First-principles data

Within SevenNet-0 (machine-learned potential), La2Ni8AlSi (Immm) is found to have an E_form of -0.52 eV/atom. Within r2SCAN meta-GGA, InGa2AlP4 (R3m) is found to have an E_form of -0.51 eV/atom.